Crystal & Space group & System & Theory & Remark & Result \\
\hline
bilayer-stepped 4H-SiC(0001), otherwise H-saturated & - & reaction SiCl2(g) + CH3* → CH2(SiHCl2)* (insertion in a surface bond) at a surface C atom at a step's edge, H on an adjacent C, 2.62 nm² surface cell & ωB97M-V//r2SCAN+rVV10 with a CCSD(T) cluster correction & not checked against measurements & adsorption energy prior to reaction, negative for binding -0.42 eV; reaction energy with the separated reactants as the zero of energy, to the product -1.54 eV \\
reaction W(N(CH3)2)* + H* → W* + HN(CH3)2* on W(110) & - & - & rev-vdW-DF2 & this method puts whole depositions too far uphill & energy change of the surface reaction, each species adsorbed on its own 0.62 eV \\
A15 V$_3$Al & - & - & optB88-vdW//rev-vdW-DF2 & has imaginary modes & formation energy from the elements -0.13 eV per atom \\
the gas-phase reaction Mo(CO)5(PMe3) → Mo(CO)4(PMe3) + CO & - & - & a collision-limit estimate on ωB97M-V//PBE0-D3(BJ) & not checked against measurements & log10 of the upper-bound first-order rate constant (s⁻¹) in the high-pressure limit at 200 °C 0.0; log10 of the upper-bound first-order rate constant (s⁻¹) in the high-pressure limit at 300 °C 3.1; log10 of the upper-bound first-order rate constant (s⁻¹) in the high-pressure limit at 400 °C 5.2 \\
a-InGaZnO$_4$ at a low density of 5.24 g/cm³ & - & In atom (bonded to 5 O at 2.09 to 2.25 Å), pristine, quenched model 2 & LAK on r2SCAN geometries & such values missed their lab check, which had only other elements; a learned potential made the glass & ¹¹⁵In quadrupole coupling C_Q (eQV_zz/h) 238 MHz \\
hexagonal Hf (hafnium) & P6$_3$/mmc, #194 & substitutional La solute on the Hf site at the (0001) deformation fault (I2) & r²SCAN & not checked against measurements & segregation energy at the site closest to the fault plane (negative = bound) -0.356 eV \\
Au adatom on the mixed Al–Au termination of P21/m AuAl(10-1) & - & ideal cleavage, energetically preferred termination, indexed in the cell with β = 92° & r2SCAN + transition-state theory with r2SCAN vibrations & this method missed its lab check on pure metals' adatoms; a lower path may exist; may depend on the cell's size; this ideal face wouldn't be stable in equilibrium & log10 of the single-defect diffusivity transverse to [010] in cm² s⁻¹ at 300 °C -6.9 \\
SiI$_3$ adsorbed on Ru/Si-terminated CsCl-type RuSi(110) & - & - & RPBE//rev-vdW-DF2 & the same calculation in rev-vdW-DF2 missed its lab check & formation energy referenced to gas-phase HI, SiH$_4$ and H$_2$ -2.86 eV \\